First-principles data

* GeAsSe (Pnna), Mg interstitial (Mg_i): HSE06 (remark: this charge state isn't settled) dNN(Mg–Se) at q = +2 2.57 Å, dNN(Mg–Se) at q = 0 2.57 Å, dNN(Mg–Se) at q = -2 2.58 Å
* α-GeSe (Pnma), interstitial Mg: DD-RSH-CAM (remark: this charge state isn't settled) dNN(Mg–Se) at q = +2 2.53 Å
* 2H-WSe2 (P63/mmc), interstitial Mg: r2SCAN+rVV10 dNN(Mg–Se) at q = +2 2.59 Å, dNN(Mg–Se) at q = +1 2.59 Å, dNN(Mg–Se) at q = 0 2.58 Å